Task: estimate the r²SCAN+rVV10 result for the reaction Si-H + H2 → Si-H + H2 of one molecule with one Si-H bond in amorphous SiCN:H dielectric whose H atomic fraction is 39% (represented by Si36N22C28H54) (at one 1.49 Å bond picked for a low transition state, with the attacked Si bonded to 1 H, 2 N and 1 C, and the leaving H to 1 Si, with the molecule beside it, before it reacts) (remark: the glass is a bond-switching model).
Answer: distance between the attacked Si and the leaving H 1.49 Å, d(Si–H) between the attacked atom and the attacking atom from the molecule 4.34 Å, H···H distance (attacking atom of the molecule to transferred atom) 0.75 Å and interatomic distance from the departing H to the transferring H 2.49 Å

Q: What does r²SCAN+rVV10 give for the reaction Si-H + HF → Si-F + H2 of one molecule with one Si-H bond in a-SiN:H with 20 at.% H (Si44N62H26 model) (at one 1.49 Å bond picked for a low product, with the attacked Si bonded to 1 H and 3 N, and the leaving H to 1 Si, with the molecule beside it, before it reacts) (remark: the glass is a bond-switching model)?
A: The distance between the attacked Si and the leaving H is 1.48 Å, the d(Si–F) between the attacked atom and the F from the molecule is 3.12 Å, the F(molecule)–H(transferred) distance is 0.99 Å and the interatomic distance from the departing H to the transferring H is 2.46 Å.

Task: estimate the r²SCAN+rVV10 result for the reaction Si-H + HF → Si-F + H2 of one molecule with one Si-H bond in amorphous SiCN:H dielectric whose H atomic fraction is 21% (represented by Si46N32C26H28) (at one 1.49 Å bond picked as typical, with the attacked Si bonded to H at 1.49, N at 1.80, C at 1.88 and C at 1.96 Å, and the leaving H to 1 Si, with the molecule beside it, before it reacts) (remark: the glass is a bond-switching model).
Answer: distance between the attacked Si and the leaving H 1.47 Å, d(Si–F) between the attacked atom and the F from the molecule 3.60 Å, F(molecule)–H(transferred) distance 1.08 Å and interatomic distance from the departing H to the transferring H 2.96 Å